Relaxed structures from a DFT study of a neutral Sn atom on Ga's site in clean GaAs(111)B-2×2

They can include metastable forms and reference structures, such as a clean host or a free molecule. Learned potentials proposed many of the starting structures, and made any amorphous part.

A slab (As72Ga59H18Sn, net moment 1 μB), relaxed in r2SCAN+rVV10 with the first 45 atoms held:
150
Lattice="13.834 0 0 6.917 11.9806 0 0 0 32.5" pbc="T T F"
H 12.394 0.087 6
H 0.795 1.204 6
H 7.562 2.704 6
H 5.477 4.08 6
H 7.712 5.197 6
H 14.479 6.697 6
H 12.394 8.073 6
H 14.628 9.191 6
H 7.562 10.691 6
As 0 0 6.51
As 6.917 3.994 6.51
As 13.834 7.987 6.51
H 6.917 0 7.4
H 3.458 1.997 7.4
H 10.375 1.997 7.4
H 13.834 3.994 7.4
H 3.459 5.99 7.4
H 10.376 5.99 7.4
H 6.917 7.987 7.4
H 10.376 9.984 7.4
H 17.293 9.984 7.4
Ga 0 0 8.97
Ga 6.917 0 8.97
Ga 3.458 1.997 8.97
Ga 10.375 1.997 8.97
Ga 6.917 3.994 8.97
Ga 13.834 3.994 8.97
Ga 3.459 5.99 8.97
Ga 10.376 5.99 8.97
Ga 6.917 7.987 8.97
Ga 13.834 7.987 8.97
Ga 10.376 9.984 8.97
Ga 17.293 9.984 8.97
As 2.306 0 9.785
As 9.223 0 9.785
As 5.764 1.997 9.785
As 12.681 1.997 9.785
As 2.306 3.994 9.785
As 9.223 3.994 9.785
As 5.764 5.99 9.785
As 12.681 5.99 9.785
As 9.223 7.987 9.785
As 16.14 7.987 9.785
As 5.764 9.984 9.785
As 12.681 9.984 9.785
Ga 2.281 0 12.242
Ga 9.214 0.001 12.204
Ga 5.782 2.012 12.23
Ga 12.699 1.983 12.23
Ga 9.198 3.994 12.242
Ga 16.132 3.994 12.205
Ga 5.782 5.976 12.23
Ga 12.698 6.005 12.23
Ga 9.214 7.987 12.204
Ga 16.115 7.987 12.242
Ga 5.781 10 12.23
Ga 12.698 9.969 12.23
As 4.616 0 13.015
As 11.52 0.002 13.013
As 4.605 3.994 13.013
As 11.532 3.994 13.017
As 4.616 7.987 13.015
As 11.52 7.986 13.013
As 8.073 1.987 13.069
As 14.99 2.007 13.068
As 8.073 6 13.069
As 14.99 5.98 13.068
As 8.072 9.974 13.067
As 14.99 9.994 13.067
Ga 11.528 0.001 15.435
Ga 4.612 3.994 15.434
Ga 11.528 7.987 15.435
Ga 4.621 0 15.481
Ga 8.065 1.988 15.518
Ga 14.984 2.004 15.516
Ga 11.54 3.994 15.483
Ga 8.065 6 15.518
Ga 14.983 5.983 15.516
Ga 4.621 7.988 15.481
Ga 8.066 9.977 15.516
Ga 14.983 9.991 15.516
As 13.808 0 16.287
As 3.475 2.014 16.278
As 10.39 1.982 16.284
As 6.894 3.993 16.292
As 3.475 5.973 16.279
As 10.39 6.005 16.283
As 13.808 7.987 16.287
As 10.391 9.966 16.278
As 17.309 10.001 16.277
As 6.912 -0.001 16.364
As 13.831 3.993 16.364
As 6.912 7.988 16.364
Ga 13.776 -0.001 18.726
Ga 10.418 1.93 18.728
Ga 3.491 2.045 18.72
Ga 6.834 3.994 18.733
Ga 3.491 5.943 18.72
Ga 10.419 6.058 18.727
Ga 13.776 7.989 18.726
Ga 10.409 9.938 18.719
Ga 17.326 10.031 18.719
Ga 6.914 0.001 18.834
Ga 13.832 3.994 18.834
Ga 6.914 7.987 18.834
As 2.306 0.001 19.314
As 9.221 3.994 19.296
As 16.14 7.987 19.314
As 2.319 3.994 19.638
As 9.234 7.992 19.644
As 12.676 9.974 19.648
As 19.593 9.993 19.648
As 16.151 11.976 19.644
As 5.757 2.003 19.657
As 12.68 1.987 19.656
As 5.757 5.984 19.657
As 12.68 6 19.655
Ga 2.307 0.001 21.679
Ga 16.141 7.989 21.679
Sn 9.211 3.995 21.86
Ga 12.599 1.833 22.141
Ga 5.671 2.149 22.145
Ga 2.495 3.994 22.125
Ga 5.671 5.839 22.145
Ga 12.599 6.154 22.141
Ga 9.402 7.992 22.132
Ga 12.587 9.822 22.132
Ga 19.505 10.146 22.132
Ga 16.319 11.976 22.132
As 1.206 1.92 22.689
As 15.04 6.068 22.688
As 18.352 7.993 22.691
As 15.029 9.901 22.687
As 8.112 10.067 22.687
As 11.436 11.975 22.692
As 8.044 1.943 22.923
As 11.584 3.993 22.899
As 8.043 6.045 22.925
As 4.608 3.993 23.303
As 11.526 7.989 23.302
As 18.443 11.978 23.302
As 1.593 1.244 25.007
As 15.427 6.744 25.007
As 17.572 7.994 25.008
As 15.417 9.227 25.005
As 8.499 10.741 25.005
As 10.655 11.973 25.008
As 10.674 3.989 25.34
As 8.571 2.784 25.372
As 8.574 5.199 25.375

A slab (As72Ga59H18Sn, net moment 1 μB), relaxed in r2SCAN+rVV10 with the first 45 atoms held:
150
Lattice="13.834 0 0 6.917 11.9806 0 0 0 32.5" pbc="T T F"
H 12.394 0.087 6
H 0.795 1.204 6
H 7.562 2.704 6
H 5.477 4.08 6
H 7.712 5.197 6
H 14.479 6.697 6
H 12.394 8.073 6
H 14.628 9.191 6
H 7.562 10.691 6
As 0 0 6.51
As 6.917 3.994 6.51
As 13.834 7.987 6.51
H 6.917 0 7.4
H 3.458 1.997 7.4
H 10.375 1.997 7.4
H 13.834 3.994 7.4
H 3.459 5.99 7.4
H 10.376 5.99 7.4
H 6.917 7.987 7.4
H 10.376 9.984 7.4
H 17.293 9.984 7.4
Ga 0 0 8.97
Ga 6.917 0 8.97
Ga 3.458 1.997 8.97
Ga 10.375 1.997 8.97
Ga 6.917 3.994 8.97
Ga 13.834 3.994 8.97
Ga 3.459 5.99 8.97
Ga 10.376 5.99 8.97
Ga 6.917 7.987 8.97
Ga 13.834 7.987 8.97
Ga 10.376 9.984 8.97
Ga 17.293 9.984 8.97
As 2.306 0 9.785
As 9.223 0 9.785
As 5.764 1.997 9.785
As 12.681 1.997 9.785
As 2.306 3.994 9.785
As 9.223 3.994 9.785
As 5.764 5.99 9.785
As 12.681 5.99 9.785
As 9.223 7.987 9.785
As 16.14 7.987 9.785
As 5.764 9.984 9.785
As 12.681 9.984 9.785
Ga 2.282 0.003 12.241
Ga 9.215 -0.001 12.204
Ga 5.782 2.012 12.23
Ga 12.698 1.984 12.232
Ga 9.199 3.993 12.242
Ga 16.134 3.994 12.205
Ga 5.783 5.976 12.231
Ga 12.694 6.005 12.228
Ga 9.215 7.986 12.204
Ga 16.114 7.989 12.241
Ga 5.779 10.005 12.231
Ga 12.696 9.967 12.232
As 4.616 0 13.015
As 11.517 0.006 13.022
As 4.607 3.993 13.017
As 11.531 3.994 13.019
As 4.615 7.989 13.011
As 11.518 7.984 13.019
As 8.074 1.985 13.065
As 14.992 2.008 13.069
As 8.075 5.998 13.071
As 14.986 5.981 13.058
As 8.074 9.975 13.058
As 14.988 9.994 13.07
Ga 11.522 0.015 15.447
Ga 4.62 3.991 15.441
Ga 11.523 7.981 15.443
Ga 4.623 -0.001 15.481
Ga 8.07 1.985 15.511
Ga 14.986 2.008 15.518
Ga 11.535 3.994 15.486
Ga 8.073 5.994 15.52
Ga 14.972 5.984 15.502
Ga 4.621 7.993 15.475
Ga 8.07 9.98 15.502
Ga 14.978 9.991 15.52
As 13.812 0 16.277
As 3.48 2.014 16.284
As 10.382 1.994 16.306
As 6.905 3.986 16.295
As 3.465 5.975 16.255
As 10.39 6 16.302
As 6.917 7.992 16.346
As 13.805 7.984 16.292
As 10.391 9.967 16.277
As 17.308 10.004 16.274
As 6.912 0.001 16.366
As 13.829 3.996 16.361
Ga 13.782 0.001 18.71
Ga 3.501 2.041 18.727
Ga 6.901 3.961 18.734
Ga 3.445 5.945 18.688
Ga 10.4 6.024 18.75
Ga 13.763 7.981 18.732
Ga 10.406 9.933 18.719
Ga 17.325 10.038 18.712
Ga 6.916 -0.001 18.837
Ga 10.389 1.982 18.757
Ga 13.822 3.996 18.831
Ga 6.943 8.014 18.81
As 2.31 -0.001 19.313
As 16.134 7.996 19.314
As 9.222 4.012 19.461
As 5.748 5.982 19.516
As 9.239 0 19.631
As 12.679 1.979 19.625
As 2.316 3.99 19.631
As 12.672 9.974 19.647
As 19.595 9.996 19.637
As 5.767 2.004 19.674
As 12.673 5.995 19.671
As 9.244 7.987 19.652
Ga 2.313 0 21.678
Ga 16.094 8 21.677
Ga 9.208 4.062 21.868
Ga 9.405 0.028 22.111
Ga 12.584 1.858 22.096
Ga 2.462 3.98 22.114
Ga 9.397 7.951 22.145
Ga 12.585 9.814 22.13
Ga 19.542 10.211 22.114
Ga 5.716 2.109 22.172
Sn 5.78 5.866 22.164
Ga 12.581 6.129 22.168
As 1.187 1.911 22.675
As 15.035 6.067 22.698
As 18.298 8.104 22.72
As 15.02 9.932 22.687
As 8.131 10.058 22.687
As 11.438 11.965 22.702
As 8.14 2.06 22.773
As 11.482 3.965 22.753
As 8.233 5.954 23.078
As 11.53 0.027 23.287
As 4.555 3.906 23.349
As 11.532 7.992 23.306
As 3.727 0.004 25.017
As 1.578 1.255 24.998
As 15.41 6.758 25.014
As 17.542 8.034 25.043
As 15.371 9.24 25.009
As 8.489 10.753 25.006
As 8.736 2.438 25.175
As 10.926 3.584 25.153
As 8.885 4.832 25.531

A slab (As72Ga59H18Sn), relaxed in r2SCAN+rVV10 with the first 45 atoms held:
150
Lattice="13.834 0 0 6.917 11.9806 0 0 0 32.5" pbc="T T F"
H 12.394 0.087 6
H 0.795 1.204 6
H 7.562 2.704 6
H 5.477 4.08 6
H 7.712 5.197 6
H 14.479 6.697 6
H 12.394 8.073 6
H 14.628 9.191 6
H 7.562 10.691 6
As 0 0 6.51
As 6.917 3.994 6.51
As 13.834 7.987 6.51
H 6.917 0 7.4
H 3.458 1.997 7.4
H 10.375 1.997 7.4
H 13.834 3.994 7.4
H 3.459 5.99 7.4
H 10.376 5.99 7.4
H 6.917 7.987 7.4
H 10.376 9.984 7.4
H 17.293 9.984 7.4
Ga 0 0 8.97
Ga 6.917 0 8.97
Ga 3.458 1.997 8.97
Ga 10.375 1.997 8.97
Ga 6.917 3.994 8.97
Ga 13.834 3.994 8.97
Ga 3.459 5.99 8.97
Ga 10.376 5.99 8.97
Ga 6.917 7.987 8.97
Ga 13.834 7.987 8.97
Ga 10.376 9.984 8.97
Ga 17.293 9.984 8.97
As 2.306 0 9.785
As 9.223 0 9.785
As 5.764 1.997 9.785
As 12.681 1.997 9.785
As 2.306 3.994 9.785
As 9.223 3.994 9.785
As 5.764 5.99 9.785
As 12.681 5.99 9.785
As 9.223 7.987 9.785
As 16.14 7.987 9.785
As 5.764 9.984 9.785
As 12.681 9.984 9.785
Ga 2.278 0.002 12.244
Ga 5.775 2.01 12.23
Ga 12.696 1.981 12.231
Ga 9.202 3.995 12.243
Ga 16.122 3.995 12.202
Ga 5.775 5.981 12.23
Ga 12.696 6.008 12.231
Ga 9.219 7.997 12.202
Ga 16.113 7.987 12.244
Ga 5.78 10.001 12.231
Ga 12.697 9.97 12.231
Ga 16.136 11.973 12.201
As 4.613 0 13.02
As 11.52 0 13.023
As 4.594 3.995 13.008
As 11.534 3.995 13.021
As 4.613 7.99 13.02
As 11.52 7.99 13.023
As 8.074 1.98 13.055
As 14.987 2.008 13.074
As 8.074 6.01 13.055
As 14.986 5.981 13.074
As 8.07 9.976 13.074
As 14.987 9.995 13.073
Ga 4.565 3.996 15.427
Ga 11.531 7.995 15.447
Ga 18.449 11.978 15.447
Ga 8.089 1.947 15.497
Ga 14.975 2.007 15.524
Ga 11.542 3.996 15.487
Ga 8.088 6.045 15.497
Ga 14.976 5.985 15.524
Ga 18.448 7.995 15.487
Ga 8.065 9.984 15.524
Ga 14.982 9.989 15.523
Ga 11.531 11.978 15.487
As 6.902 3.995 16.154
As 13.81 0.003 16.307
As 3.468 2.008 16.299
As 10.397 1.983 16.294
As 3.468 5.984 16.299
As 10.396 6.009 16.295
As 13.81 7.989 16.306
As 10.387 9.97 16.297
As 17.303 10.003 16.297
As 13.828 3.996 16.384
As 6.904 7.996 16.381
As 13.821 11.977 16.38
Ga 10.429 1.913 18.739
Ga 3.434 2.037 18.744
Ga 17.266 5.963 18.745
Ga 10.428 6.084 18.739
Ga 10.398 9.948 18.744
Ga 17.314 10.033 18.742
Ga 13.769 0.007 18.752
Sn 6.841 4.003 18.757
Ga 13.769 7.994 18.752
Ga 13.821 3.998 18.861
Ga 6.921 8.038 18.855
Ga 13.84 11.94 18.855
As 9.344 3.998 19.419
As 16.119 8.009 19.376
As 9.203 11.973 19.377
As 9.231 -0.001 19.678
As 12.679 1.989 19.687
As 16.141 4 19.681
As 12.681 6.011 19.682
As 9.231 8 19.677
As 12.657 9.965 19.683
As 19.574 10.017 19.679
As 5.679 1.895 19.751
As 5.674 6.107 19.756
Ga 2.298 0.007 21.753
Ga 9.218 3.998 21.799
Ga 16.13 7.99 21.751
Ga 9.39 0 22.176
Ga 12.583 1.85 22.179
Ga 2.461 4 22.18
Ga 12.581 6.153 22.175
Ga 9.389 8.001 22.175
Ga 12.583 9.836 22.176
Ga 19.5 10.149 22.174
Ga 5.664 2.141 22.257
Ga 5.664 5.862 22.259
As 15.015 9.916 22.743
As 8.097 10.063 22.748
As 1.183 1.928 22.752
As 8.105 2.065 22.777
As 11.447 4.001 22.774
As 8.106 5.933 22.771
As 15.015 6.07 22.754
As 18.343 8.01 22.78
As 11.428 11.973 22.783
As 11.517 0.008 23.334
As 11.516 7.995 23.333
As 4.581 4.001 23.361
As 1.564 1.24 25.092
As 8.513 2.77 25.117
As 10.651 4.005 25.116
As 8.514 5.241 25.114
As 15.396 6.766 25.09
As 17.525 8.022 25.111
As 15.377 9.239 25.086
As 8.457 10.747 25.09
As 10.607 11.962 25.115

A slab (As72Ga59H18Sn), relaxed in r2SCAN+rVV10 with the first 45 atoms held:
150
Lattice="13.834 0 0 6.917 11.9806 0 0 0 32.5" pbc="T T F"
H 12.394 0.087 6
H 0.795 1.204 6
H 7.562 2.704 6
H 5.477 4.08 6
H 7.712 5.197 6
H 14.479 6.697 6
H 12.394 8.073 6
H 14.628 9.191 6
H 7.562 10.691 6
As 0 0 6.51
As 6.917 3.994 6.51
As 13.834 7.987 6.51
H 6.917 0 7.4
H 3.458 1.997 7.4
H 10.375 1.997 7.4
H 13.834 3.994 7.4
H 3.459 5.99 7.4
H 10.376 5.99 7.4
H 6.917 7.987 7.4
H 10.376 9.984 7.4
H 17.293 9.984 7.4
Ga 0 0 8.97
Ga 6.917 0 8.97
Ga 3.458 1.997 8.97
Ga 10.375 1.997 8.97
Ga 6.917 3.994 8.97
Ga 13.834 3.994 8.97
Ga 3.459 5.99 8.97
Ga 10.376 5.99 8.97
Ga 6.917 7.987 8.97
Ga 13.834 7.987 8.97
Ga 10.376 9.984 8.97
Ga 17.293 9.984 8.97
As 2.306 0 9.785
As 9.223 0 9.785
As 5.764 1.997 9.785
As 12.681 1.997 9.785
As 2.306 3.994 9.785
As 9.223 3.994 9.785
As 5.764 5.99 9.785
As 12.681 5.99 9.785
As 9.223 7.987 9.785
As 16.14 7.987 9.785
As 5.764 9.984 9.785
As 12.681 9.984 9.785
Ga 2.284 0.009 12.24
Ga 9.212 0.001 12.206
Ga 5.778 2.012 12.23
Ga 12.696 1.983 12.229
Ga 9.201 3.987 12.24
Ga 16.129 3.996 12.206
Ga 5.775 5.971 12.229
Ga 12.694 6.005 12.23
Ga 9.219 7.989 12.205
Ga 16.105 7.988 12.24
Ga 12.695 9.971 12.229
Ga 19.608 10.005 12.229
As 4.615 0.002 13.019
As 11.517 0.004 13.023
As 4.6 3.993 13.023
As 11.532 3.993 13.019
As 11.521 7.988 13.023
As 18.443 7.988 13.004
As 8.069 1.986 13.072
As 14.986 2.01 13.073
As 8.072 5.997 13.058
As 14.984 5.981 13.073
As 8.072 9.98 13.058
As 14.985 9.996 13.073
Ga 11.519 0.008 15.446
Ga 4.602 3.989 15.447
Ga 11.531 7.989 15.447
Ga 4.621 0.009 15.485
Ga 8.065 1.984 15.522
Ga 14.981 2.015 15.522
Ga 11.538 3.99 15.485
Ga 8.086 5.958 15.501
Ga 14.971 5.984 15.522
Ga 18.399 7.99 15.463
Ga 8.087 10.022 15.5
Ga 14.97 9.996 15.522
As 6.907 7.99 16.248
As 13.803 0.011 16.302
As 3.467 2.011 16.299
As 10.385 1.987 16.299
As 6.886 3.987 16.302
As 3.464 5.972 16.292
As 10.395 6.005 16.293
As 13.809 7.989 16.309
As 10.396 9.974 16.293
As 17.297 10.007 16.292
As 6.907 0.003 16.384
As 13.823 3.997 16.384
Ga 13.787 0.053 18.743
Ga 3.479 2.049 18.746
Ga 10.396 1.957 18.747
Ga 6.871 3.953 18.743
Ga 3.431 5.941 18.736
Ga 10.428 6.005 18.735
Ga 10.428 9.981 18.736
Ga 17.264 10.046 18.735
Ga 13.771 7.993 18.753
Ga 6.908 0.005 18.861
Ga 13.824 3.998 18.861
Sn 6.908 7.992 18.871
As 2.299 0.01 19.382
As 9.217 3.997 19.382
As 16.129 7.994 19.38
As 9.221 0.019 19.679
As 5.743 2 19.683
As 12.658 2.005 19.686
As 2.303 3.987 19.678
As 5.68 5.867 19.737
As 12.68 6.006 19.683
As 9.365 7.993 19.73
As 12.68 9.98 19.685
As 19.514 10.119 19.735
Ga 2.297 0.006 21.758
Ga 9.215 3.993 21.759
Ga 16.127 7.991 21.756
Ga 9.382 0.007 22.175
Ga 12.586 1.855 22.181
Ga 5.669 2.154 22.178
Ga 2.466 3.999 22.174
Ga 12.585 6.148 22.178
Ga 12.587 9.84 22.179
Ga 5.668 5.843 22.257
Ga 9.387 7.993 22.251
Ga 19.5 10.147 22.255
As 4.52 0.006 22.755
As 1.186 1.931 22.753
As 8.1 2.073 22.761
As 11.438 4.001 22.757
As 8.108 5.916 22.777
As 15.019 6.066 22.758
As 18.346 7.994 22.776
As 15.021 9.918 22.752
As 8.106 10.068 22.784
As 11.503 0.03 23.354
As 4.586 3.979 23.353
As 11.541 7.994 23.353
As 3.736 0.026 25.095
As 1.597 1.265 25.096
As 8.51 2.751 25.104
As 10.651 3.985 25.097
As 8.512 5.218 25.119
As 15.398 6.763 25.098
As 17.539 7.998 25.112
As 15.399 9.233 25.095
As 8.51 10.777 25.121

A slab (As72Ga59H18Sn), relaxed in r2SCAN+rVV10 with the first 45 atoms held:
150
Lattice="13.834 0 0 6.917 11.9806 0 0 0 32.5" pbc="T T F"
H 12.394 0.087 6
H 0.795 1.204 6
H 7.562 2.704 6
H 5.477 4.08 6
H 7.712 5.197 6
H 14.479 6.697 6
H 12.394 8.073 6
H 14.628 9.191 6
H 7.562 10.691 6
As 0 0 6.51
As 6.917 3.994 6.51
As 13.834 7.987 6.51
H 6.917 0 7.4
H 3.458 1.997 7.4
H 10.375 1.997 7.4
H 13.834 3.994 7.4
H 3.459 5.99 7.4
H 10.376 5.99 7.4
H 6.917 7.987 7.4
H 10.376 9.984 7.4
H 17.293 9.984 7.4
Ga 0 0 8.97
Ga 6.917 0 8.97
Ga 3.458 1.997 8.97
Ga 10.375 1.997 8.97
Ga 6.917 3.994 8.97
Ga 13.834 3.994 8.97
Ga 3.459 5.99 8.97
Ga 10.376 5.99 8.97
Ga 6.917 7.987 8.97
Ga 13.834 7.987 8.97
Ga 10.376 9.984 8.97
Ga 17.293 9.984 8.97
As 2.306 0 9.785
As 9.223 0 9.785
As 5.764 1.997 9.785
As 12.681 1.997 9.785
As 2.306 3.994 9.785
As 9.223 3.994 9.785
As 5.764 5.99 9.785
As 12.681 5.99 9.785
As 9.223 7.987 9.785
As 16.14 7.987 9.785
As 5.764 9.984 9.785
As 12.681 9.984 9.785
Ga 2.284 0.011 12.243
Ga 5.773 2.007 12.229
Ga 12.699 1.978 12.229
Ga 9.222 3.954 12.234
Ga 16.121 3.995 12.207
Ga 5.728 5.979 12.22
Ga 12.7 6.006 12.229
Ga 9.237 8.034 12.2
Ga 16.107 7.991 12.243
Ga 12.699 9.979 12.229
Ga 19.606 10.006 12.229
Ga 16.132 11.975 12.207
As 4.613 0 13.029
As 11.517 0.004 13.03
As 4.595 3.987 13.028
As 11.542 3.993 13.027
As 8.068 6.002 12.952
As 11.53 7.991 13.028
As 18.441 7.998 13.028
As 8.064 1.98 13.078
As 14.985 2.009 13.081
As 14.987 5.984 13.08
As 8.064 9.988 13.079
As 14.985 9.995 13.081
Ga 4.615 0.009 15.498
Ga 11.524 0 15.457
Ga 8.082 1.94 15.527
Ga 14.977 2.01 15.536
Ga 4.551 3.989 15.45
Ga 11.567 3.957 15.492
Ga 14.975 5.985 15.534
Ga 11.556 8.032 15.451
Ga 18.394 8.003 15.492
Ga 8.08 10.029 15.528
Ga 14.977 9.998 15.536
Sn 8.06 6.003 15.553
As 13.799 0.019 16.326
As 3.456 2.004 16.319
As 10.391 1.98 16.318
As 3.463 5.981 16.318
As 13.822 7.993 16.327
As 10.39 9.98 16.318
As 17.29 10.017 16.319
As 6.817 3.877 16.373
As 13.84 3.995 16.403
As 10.524 6.01 16.365
As 13.816 11.97 16.402
As 6.834 8.112 16.451
Ga 13.772 0.011 18.777
Ga 10.399 1.951 18.772
Ga 3.475 2.054 18.771
Ga 6.848 3.992 18.834
Ga 3.469 5.951 18.772
Ga 10.407 6.049 18.827
Ga 13.771 7.997 18.777
Ga 10.399 9.953 18.772
Ga 17.308 10.04 18.771
Ga 6.91 0.003 18.885
Ga 13.827 3.996 18.886
Ga 6.903 8.003 18.944
As 2.297 0.01 19.382
As 9.218 3.998 19.383
As 16.131 7.997 19.383
As 9.227 0.009 19.692
As 5.74 2 19.708
As 12.665 1.993 19.696
As 2.31 4.001 19.693
As 5.737 5.987 19.706
As 12.683 6.008 19.709
As 9.232 8.006 19.702
As 12.666 9.98 19.697
As 19.573 10.016 19.706
Ga 2.295 0.005 21.758
Ga 9.212 3.998 21.762
Ga 16.129 7.992 21.759
Ga 9.387 0.01 22.189
Ga 12.583 1.851 22.192
Ga 5.663 2.156 22.203
Ga 2.47 4.002 22.191
Ga 5.664 5.845 22.206
Ga 12.59 6.155 22.204
Ga 9.387 7.999 22.203
Ga 12.584 9.837 22.194
Ga 19.497 10.154 22.202
As 4.515 0.005 22.765
As 1.186 1.931 22.758
As 8.1 2.076 22.768
As 11.436 4.003 22.76
As 8.104 5.925 22.761
As 15.023 6.071 22.774
As 18.351 7.999 22.762
As 15.021 9.919 22.757
As 8.099 10.067 22.771
As 11.512 0.015 23.354
As 4.596 4.001 23.354
As 11.518 7.998 23.354
As 3.723 0.01 25.095
As 1.583 1.253 25.092
As 8.501 2.77 25.099
As 10.646 4.003 25.091
As 8.503 5.242 25.095
As 15.422 6.769 25.104
As 17.565 8.007 25.092
As 15.419 9.241 25.092
As 8.492 10.761 25.103

A slab (As72Ga59H18Sn), relaxed in r2SCAN+rVV10 with the first 45 atoms held:
150
Lattice="13.834 0 0 6.917 11.9806 0 0 0 32.5" pbc="T T F"
H 12.394 0.087 6
H 0.795 1.204 6
H 7.562 2.704 6
H 5.477 4.08 6
H 7.712 5.197 6
H 14.479 6.697 6
H 12.394 8.073 6
H 14.628 9.191 6
H 7.562 10.691 6
As 0 0 6.51
As 6.917 3.994 6.51
As 13.834 7.987 6.51
H 6.917 0 7.4
H 3.458 1.997 7.4
H 10.375 1.997 7.4
H 13.834 3.994 7.4
H 3.459 5.99 7.4
H 10.376 5.99 7.4
H 6.917 7.987 7.4
H 10.376 9.984 7.4
H 17.293 9.984 7.4
Ga 0 0 8.97
Ga 6.917 0 8.97
Ga 3.458 1.997 8.97
Ga 10.375 1.997 8.97
Ga 6.917 3.994 8.97
Ga 13.834 3.994 8.97
Ga 3.459 5.99 8.97
Ga 10.376 5.99 8.97
Ga 6.917 7.987 8.97
Ga 13.834 7.987 8.97
Ga 10.376 9.984 8.97
Ga 17.293 9.984 8.97
As 2.306 0 9.785
As 9.223 0 9.785
As 5.764 1.997 9.785
As 12.681 1.997 9.785
As 2.306 3.994 9.785
As 9.223 3.994 9.785
As 5.764 5.99 9.785
As 12.681 5.99 9.785
As 9.223 7.987 9.785
As 16.14 7.987 9.785
As 5.764 9.984 9.785
As 12.681 9.984 9.785
Ga 5.8 1.969 12.221
Ga 12.684 1.984 12.229
Ga 9.204 3.996 12.242
Ga 16.076 3.996 12.2
Ga 5.801 6.021 12.22
Ga 12.683 6.007 12.23
Ga 9.217 7.996 12.208
Ga 16.111 7.995 12.242
Ga 5.778 10.007 12.23
Ga 12.697 9.964 12.229
Ga 9.194 11.977 12.242
Ga 16.134 11.976 12.208
As 4.601 3.996 12.894
As 11.518 0.002 13.032
As 11.531 3.995 13.03
As 11.518 7.989 13.032
As 18.442 7.998 13.028
As 11.525 11.971 13.027
As 8.078 1.988 13.079
As 14.977 1.999 13.08
As 8.079 6.003 13.079
As 14.977 5.992 13.08
As 8.066 9.976 13.081
As 14.984 9.996 13.081
Ga 11.52 0.003 15.46
Ga 8.094 1.949 15.529
Ga 14.922 2.001 15.529
Sn 4.603 3.997 15.471
Ga 11.524 3.998 15.499
Ga 8.093 6.046 15.529
Ga 14.924 5.994 15.529
Ga 11.52 7.99 15.46
Ga 18.464 8.044 15.492
Ga 8.063 9.982 15.535
Ga 14.978 9.993 15.535
Ga 11.548 11.933 15.492
As 10.4 1.983 16.319
As 10.399 6.012 16.319
As 13.793 8.004 16.327
As 10.379 9.956 16.32
As 17.293 10.019 16.321
As 20.71 11.971 16.327
As 3.399 1.897 16.369
As 7.022 3.997 16.377
As 13.812 3.998 16.403
As 17.234 6.098 16.369
As 6.906 7.998 16.402
As 13.824 11.978 16.403
Ga 13.764 0.008 18.778
Ga 3.47 2.045 18.829
Ga 10.393 1.952 18.773
Ga 6.861 4 18.836
Ga 3.469 5.958 18.83
Ga 10.394 6.051 18.772
Ga 13.763 7.993 18.778
Ga 10.395 9.939 18.773
Ga 17.312 10.044 18.772
Ga 13.812 4 18.887
Ga 6.908 8.001 18.886
Ga 13.826 11.979 18.887
As 9.227 4.002 19.394
As 16.122 8.009 19.393
As 9.205 11.976 19.393
As 9.224 0.008 19.695
As 5.75 2.005 19.707
As 12.661 1.991 19.698
As 16.129 4.002 19.706
As 5.75 5.994 19.708
As 12.662 6.009 19.696
As 9.225 7.995 19.694
As 12.661 9.978 19.698
As 19.579 10.002 19.696
Ga 2.288 -0.001 21.768
Ga 9.215 3.998 21.77
Ga 16.121 7.998 21.769
Ga 9.384 0.009 22.192
Ga 12.581 1.849 22.194
Ga 5.666 2.157 22.207
Ga 2.462 4.002 22.206
Ga 5.666 5.846 22.208
Ga 12.58 6.154 22.193
Ga 9.384 7.994 22.191
Ga 12.58 9.836 22.194
Ga 19.496 10.148 22.193
As 4.513 0.005 22.765
As 1.182 1.928 22.767
As 8.102 2.076 22.775
As 11.437 4.001 22.767
As 8.104 5.924 22.767
As 15.014 6.073 22.773
As 18.347 7.997 22.764
As 15.015 9.923 22.767
As 8.096 10.059 22.772
As 11.512 0.008 23.349
As 11.512 7.995 23.349
As 4.596 4.001 23.355
As 3.723 0.004 25.096
As 1.579 1.242 25.101
As 8.503 2.772 25.107
As 10.649 4.005 25.099
As 8.506 5.244 25.103
As 15.411 6.77 25.105
As 17.558 8.002 25.095
As 15.415 9.242 25.101
As 8.494 10.751 25.104
